With DFT-PBE, we obtain for the (001) surface of orthorhombic PtSi [Pnma] (9.0 Å film) an average distance from each atom to its closest neighbor of 2.414 Å, a z_max − z_min of the slab's atomic positions of 7.991 Å and a separation of the closest pair of atoms of 2.387 Å. With DFT-PBEsol, we obtain for the TaMoC2(11-20) surface [P-6m2] (4.4 Å slab) an average distance from each atom to its closest neighbor of 2.078 Å, a z_max − z_min of the slab's atomic positions of 2.785 Å and a separation of the closest pair of atoms of 2.026 Å. With DFT-PBEsol, we obtain for the rock-salt aluminum nitride(110) surface (4.3 Å slab) an average distance from each atom to its closest neighbor of 1.986 Å, a z_max − z_min of the slab's atomic positions of 2.796 Å and a separation of the closest pair of atoms of 1.972 Å. Calculations on the TiCrCN(11-20) surface [R3m] (8.9 Å slab) with DFT-PBEsol (remark: not the ground state) yield an average distance from each atom to its closest neighbor of 1.914 Å, a z_max − z_min of the slab's atomic positions of 7.455 Å and a separation of the closest pair of atoms of 1.762 Å. Calculations on a (100) film of Ga2O3 (about 12 Å thick, with In for the outermost Ga) with DFT-PBE yield an average distance from each atom to its closest neighbor of 1.899 Å, a vertical height h between the lowest and highest atoms of 10.61 Å and a separation between a replacement atom and the closest atom in the rest of the thin film of 2.117 Å. With DFT-PBE, we obtain for the ordered Hf0.5Zr0.5N(010) surface [C2/m] (8.1 Å slab) an average distance from each atom to its closest neighbor of 2.176 Å, a z_max − z_min of the slab's atomic positions of 6.270 Å and a separation of the closest pair of atoms of 2.132 Å. Calculations on the (100) surface of ZrTiPt2Si2 [Pmn21] (3.8 Å film) with DFT-r2SCAN yield an average distance from each atom to its closest neighbor of 2.532 Å, a z_max − z_min of the slab's atomic positions of 2.545 Å and a separation of the closest pair of atoms of 2.465 Å. With DFT-PBE, we obtain for the rock-salt titanium nitride(001) surface [Fm-3m] (10.6 Å slab) an average distance from each atom to its closest neighbor of 2.081 Å, a z_max − z_min of the slab's atomic positions of 8.629 Å and a separation of the closest pair of atoms of 2.011 Å. With DFT-PBE, we obtain for the (100) surface of Na2BiSbO4 [C2] (5.9 Å film) an average distance from each atom to its closest neighbor of 2.106 Å, a z_max − z_min of the slab's atomic positions of 4.833 Å and a separation of the closest pair of atoms of 1.990 Å. Calculations on the KLi2PS4(100) surface [I-42m] (9.8 Å slab) with DFT-PBE yield an average distance from each atom to its closest neighbor of 2.307 Å, a z_max − z_min of the slab's atomic positions of 8.974 Å and a separation of the closest pair of atoms of 2.037 Å. Calculations on the LuHf2Zr(11-20) surface [P-6m2] (6.4 Å slab) with DFT-PBEsol yield an average distance from each atom to its closest neighbor of 3.008 Å, a z_max − z_min of the slab's atomic positions of 5.149 Å and a separation of the closest pair of atoms of 2.946 Å. With PBE+D3(BJ), we obtain for a nanosheet of antimony triselenide [Pnma] (2-layer slab) an average distance from each atom to its closest neighbor of 2.675 Å, a vertical height h between the lowest and highest atoms of 11.23 Å and an average interlayer distance d of 5.966 Å. Calculations on the tantalum tetratelluride(110) surface [P4/mcc] (9.2 Å slab) with DFT-PBEsol yield an average distance from each atom to its closest neighbor of 2.832 Å, a z_max − z_min of the slab's atomic positions of 8.373 Å and a separation of the closest pair of atoms of 2.826 Å. With DFT-PBEsol, we obtain for the (100) surface of InGaAl2N4 [I-4] (4.6 Å film) an average distance from each atom to its closest neighbor of 1.807 Å, a z_max − z_min of the slab's atomic positions of 3.449 Å and a separation of the closest pair of atoms of 1.471 Å. Calculations on the YScN2(100) surface [P4/nmm] (8.4 Å slab) with DFT-r2SCAN yield an average distance from each atom to its closest neighbor of 2.196 Å, a z_max − z_min of the slab's atomic positions of 6.638 Å and a separation of the closest pair of atoms of 2.061 Å. With PBE+D3(BJ), we obtain for a nanosheet of ZrMoSe2Te2 [Cm] (1L) an average distance from each atom to its closest neighbor of 2.657 Å, a vertical height h between the lowest and highest atoms of 4.098 Å, a cell length a of 3.210 Å and a b-axis lattice constant of 6.321 Å. Calculations on the PbMgSSe(11-20) surface [R3m] (4.0 Å slab) with DFT-PBEsol yield an average distance from each atom to its closest neighbor of 2.525 Å, a z_max − z_min of the slab's atomic positions of 2.136 Å and a separation of the closest pair of atoms of 2.432 Å. Calculations on the ordered Zr0.5Ti0.5Si2(010) surface [Amm2] (7.2 Å slab) with DFT-PBEsol yield an average distance from each atom to its closest neighbor of 2.489 Å, a z_max − z_min of the slab's atomic positions of 5.935 Å and a separation of the closest pair of atoms of 2.375 Å. Calculations on the lanthanum lutetium oxide(11-20) surface [P3m1] (5.6 Å slab) with DFT-PBE yield an average distance from each atom to its closest neighbor of 2.171 Å, a z_max − z_min of the slab's atomic positions of 4.603 Å and a separation of the closest pair of atoms of 1.993 Å. Calculations on the HfNi2Si2(100) surface [I4/mmm] (5.6 Å slab) with DFT-PBEsol yield an average distance from each atom to its closest neighbor of 2.322 Å, a z_max − z_min of the slab's atomic positions of 4.146 Å and a separation of the closest pair of atoms of 2.176 Å. With DFT-r2SCAN, we obtain for the rock-salt lanthanum monotelluride(110) surface [Fm-3m] (6.8 Å slab) an average distance from each atom to its closest neighbor of 3.161 Å, a z_max − z_min of the slab's atomic positions of 4.748 Å and a separation of the closest pair of atoms of 3.065 Å. Calculations on the ordered Mg0.5Cd0.5Te(11-20) surface [P3m1] (6.9 Å slab) with DFT-r2SCAN yield an average distance from each atom to its closest neighbor of 2.759 Å, a z_max − z_min of the slab's atomic positions of 5.011 Å and a separation of the closest pair of atoms of 2.721 Å. With DFT (LDA), we obtain for the (10-10) surface of cadmoselite (cadmium selenide) (11.1 Å slab) an average distance from each atom to its closest neighbor of 2.552 Å, a z_max − z_min of the slab's atomic positions of 9.067 Å and a separation of the closest pair of atoms of 2.490 Å. Calculations on the Cu2Sb-type manganese aluminum germanide(100) surface (7.7 Å slab) with DFT-PBEsol yield an average distance from each atom to its closest neighbor of 2.474 Å, a z_max − z_min of the slab's atomic positions of 6.069 Å and a separation of the closest pair of atoms of 2.437 Å.